{"compound": "tetragonal barium dioxide", "space_group": "No. 139", "system": "(001) surface, film thickness 13.8 Å", "method": "MS2", "remark": "doubtful: it includes the strain energy of another functional's geometry", "surface energy σ [J m-2]": 0.30}
{"compound": "Li2HfO3 (lithium metahafnate)", "space_group": "No. 15", "system": "(010) surface, film thickness 4.5 Å", "method": "PBE", "remark": "doubtful: it includes the strain energy of another functional's geometry", "surface energy σ [J m-2]": 2.79}